r2SCAN run on MgYAu2Zn2 in #164 finished: phonon contribution to the basal-plane electrical resistivity at 300 K = 14.97 uOhm cm, EPC constant λ = 0.506, electronic MFP λe (T = 300 K) = 7.103 nm
MN12-SX run on SrAg2PbCl6 in R-3, -1.5% uniaxial strain along [1-100] finished: theoretical Eg (direct) = 4.758 eV
r2SCAN run on Sr3CaAu4As4 in C2/m finished: average distance from Sr to its 12 nearest neighbors = 3.339 Å, average distance from Ca to its 12 nearest neighbors = 3.286 Å
rev-vdW-DF2 run on CrMoAu10 in #12 finished: magnetization M = 0.37 μB/atom
r²SCAN+rVV10 run on Mg2HgI4 in #166 finished: E_f = -1.23 eV per atom
HSE06 run on Sr3AlIn2 in #123 finished: E_f = -0.32 eV per atom
r2SCAN run on Mg5CdHfO8 in Immm finished: mean electronic dielectric constant ε∞ = 3.381, n∞ (orientational average) = 1.839
PET-OMAD-S (machine-learned potential) run on Ta5Ge in #65, on the lattice of Ta5Sn (remark: without LO-TO splitting) finished: highest-frequency Γ mode without LO–TO splitting = 182 cm-1